DFT results

Calculations on Mg2Hg4S2Te3Se in Cm with DFT-PBEsol yield a ΔH_mix relative to MgHg2STe2 (P3m1) and MgHg2SSe2 (P3m1) of -2.813 meV per atom.